DFT results

## Cu3(PF6)F6 [Im-3m]
r2SCAN results
remark: has imaginary modes
maximum imaginary frequency in the phonon spectrum (given as negative): -82 cm-1

## TaCaO₂N [P2₁/c]
r2SCAN results
remark: has imaginary modes
maximum imaginary frequency in the phonon spectrum (given as negative): -165 cm-1
max. phonon frequency: 933 cm-1

## MnBAsO [Pmc2₁]
r2SCAN results
remark: has imaginary modes
maximum imaginary frequency in the phonon spectrum (given as negative): -53 cm-1

## La₄SrON₄ [I4/m]
r2SCAN results
remark: has imaginary modes
maximum imaginary frequency in the phonon spectrum (given as negative): -65 cm-1
max. phonon frequency: 486 cm-1
maximum longitudinal phonon frequency at the Gamma point: 477 cm-1

## Nb₂MnSr₃O₉ [P-3m1]
r²SCAN+U results
remark: has imaginary modes
maximum imaginary frequency in the phonon spectrum (given as negative): -161 cm-1
max. phonon frequency: 852 cm-1
maximum longitudinal phonon frequency at the Gamma point: 845 cm-1

## V₂O₈S [Pnma]
r²SCAN+rVV10 results
remark: has imaginary modes
maximum imaginary frequency in the phonon spectrum (given as negative): -83 cm-1
max. phonon frequency: 1387 cm-1

## ordered SnTe₀.₂₅Se₀.₅S₀.₂₅ [P2/m]
r²SCAN+rVV10 results
remark: has imaginary modes
maximum imaginary frequency in the phonon spectrum (given as negative): -84 cm-1

## SnNi₃S₄ [C2]
r2SCAN results
remark: has imaginary modes
maximum imaginary frequency in the phonon spectrum (given as negative): -50 cm-1

## BiBaO₃ [Imma]
r2SCAN results
remark: has imaginary modes
maximum imaginary frequency in the phonon spectrum (given as negative): -446 cm-1

## ZrInMnF₇ [Cmcm]
r²SCAN+U results
remark: has imaginary modes
maximum imaginary frequency in the phonon spectrum (given as negative): -66 cm-1
max. phonon frequency: 587 cm-1

## MgSb2F8 [C2/m]
r²SCAN+rVV10 results
remark: has imaginary modes
maximum imaginary frequency in the phonon spectrum (given as negative): -38 cm-1
max. phonon frequency: 656 cm-1
maximum longitudinal phonon frequency at the Gamma point: 656 cm-1

## RuInBa₂O₆ [P-3m1]
r2SCAN results
remark: has imaginary modes
maximum imaginary frequency in the phonon spectrum (given as negative): -80 cm-1
max. phonon frequency: 796 cm-1